First-principles data

Calculations on methoxo(methyl)bis(methylcyclopentadienyl)hafnium adsorbed on NH2-covered SiO2(101) in the α-cristobalite phase with an areal density of 4.9 NH2/nm² (1.63 nm² cell, gas at 10 Pa) with transition-state theory on rev-vdW-DF2//r²SCAN+rVV10 (remark: not checked against measurements; the slab has a lower form; the surface is metastable, as it has a lower form) yield a log10(θ) at adsorption-desorption equilibrium for the intact molecule, 250 °C, reactions ignored of -7.7.
Calculations on tris(acetylacetonato)iridium adsorbed on clean (100)-oriented TiN surface (1.78 nm² cell, gas at 10 Pa) with transition-state theory on rev-vdW-DF2//r²SCAN+rVV10 (remark: not checked against measurements; the adsorbed molecule has a nearly broken bond) yield a log10(θ) at adsorption-desorption equilibrium for the intact molecule, 250 °C, reactions ignored of 0.0.
With transition-state theory on r²SCAN+rVV10, we obtain for (1-ethyl-1,4-cyclohexadiene)(ethylbenzene)ruthenium adsorbed on bare amorphous HfO2 substrate (1.19 nm² cell, gas at 10 Pa) (remark: one patch of a glass that a learned potential made) a log10(θ) at adsorption-desorption equilibrium for the intact molecule, 250 °C, reactions ignored of 0.0.
With transition-state theory on rev-vdW-DF2//r²SCAN+rVV10, we obtain for MoF6 adsorbed on a full inhibitor layer of aniline (bound by aniline → C6H6N* + ½ H2; 2.7 per nm²), less one molecule per cell, on bare W(110) (1.48 nm² cell, gas at 10 Pa) (remark: not checked against measurements; with estimated vibrations) a log10(θ) at adsorption-desorption equilibrium for the intact molecule, 400 °C, reactions ignored of 0.0.